Calculations on the fourth transition state in the aqueous cleavage of the In-As bond of In(OH)2(H2O)-AsH2 (a cluster model of InAs) by acetic acid (3 further explicit waters, etchant at 1 mol/L, a path on which the metal first binds the new group; at this point: In-As breaks) with ωB97M-V/SMD//B3LYP-D4 (remark: the vibrations don't confirm a saddle) yield a Wiberg bond order (WBO) of the indium–arsenic bond to the leaving group of 0.10, an IAO charge on the central In atom of 1.56 e and an IAO partial charge of the leaving arsenic atom of 0.14 e.

Calculations on the first transition state in the aqueous cleavage of the In-As bond of In(OH)2(H2O)-AsH2 (a cluster model of InAs) by water (helped by NH3) (3 further explicit waters, etchant at 1 mol/L, a path on which the metal first binds the new group; at this point: In-N forms) with ωB97M-V/SMD//B3LYP-D4 yield a Wiberg bond order (WBO) of the indium–arsenic bond to the leaving group of 0.96, an IAO charge on the central In atom of 1.28 e, an IAO partial charge of the leaving arsenic atom of -0.15 e and a Wiberg index of the developing In···N bond of 0.12.